Simulation summary

compound; symmetry; case; method; remark; result
hexagonal CNbSnV; P-6m2; -; DFT (r2SCAN); -; mean atomic volume 15 Å³ per atom
hexagonal BaCrS3; P63/mmc; Yb incorporated on the Ba sublattice (YbBa), dopant: Yb, 25%; optB86b-vdW+SOC; 4f moments left out; "DOS within ~0.4 eV of E_F 0.538 states/eV per atom; total magnetic moment per cell 7.922 μB; largest single-site spin moment (m_max) 1.915 μB; maximum magnitude of the site-projected orbital moment 0.031 μB"
(110)-oriented cubic AuCaLaPd surface; F-43m; 5.1-Å-thick slab; DFT (r2SCAN); -; surface formation energy 0.7 J/m^2
(11-20)-oriented trigonal CdNa2STe surface; P3m1; 9.1-Å-thick slab; hybrid DFT (HSE06); -; ionization potential (IP) 5.2 eV
tetragonal FeIr2Pt; I-4m2; Ru incorporated on the Fe sublattice (RuFe), 1-in-8 replacement; DFT (r2SCAN); -; "DOS within ~0.4 eV of E_F 0.840 states/eV per atom; DOS spin polarization near E_F -7.47 %; total magnetic moment per cell 25.81 μB; largest single-site spin moment (m_max) 3.390 μB"
monoclinic InO3Ta; C2/m; -; MS1; -; calculated min. direct gap 1.833 eV
Cu7GaAl4; P-1; neutral Ga-on-Al antisite (next to 4 Al and 8 Cu), 24-atom cell; HISS; -; DOS within ~0.4 eV of E_F 0.172 states/eV per atom
(11-20)-oriented hexagonal AsC2SiTi4 surface; P-6m2; 4.6-Å-thick slab; DFT-PBEsol; -; E_vac − E_F 3.7 eV
(100)-oriented tetragonal PSe3Sn4 surface; I4/mmm; 14.5-Å-thick slab; HISS; -; DOS within ~0.2 eV of E_F 0.238 states/eV per atom
tetragonal MnRuScSi2; I-4m2; -; PET-OMat-S (machine-learned potential); without LO-TO splitting; highest optical phonon frequency at Γ 459 1/cm
monoclinic Ba3LaS4; P2/c; -; DFT-PBEsol; -; θ_D from elastic constants 269.7 K
trigonal N3Sc2Zr; P-3m1; -; BEEF-vdW; -; DOS within ~0.4 eV of E_F 0.185 states/eV per atom
monoclinic Ba2Ga2Ge2PbPt2Sn; C2; -; DFT (LDA); -; DOS within ~0.4 eV of E_F 0.383 states/eV per atom
orthorhombic AgLa2P4Pd3; C222; Cu incorporated on the Pd sublattice (CuPd) (4-fold site), 1-in-9 replacement; DFT-PBEsol; -; DOS within ~0.4 eV of E_F 0.324 states/eV per atom
Cu2Ga2SeTe3; Cm; -; MACE-MPA-0 (machine-learned potential); -; enthalpy of formation -0.3 eV atom⁻¹
orthorhombic GeSi2Ti5; Fmmm; Sn incorporated on the Si sublattice (SnSi), 1-in-8 replacement; r2SCAN-L; -; DOS within ~0.4 eV of E_F 1.026 states/eV per atom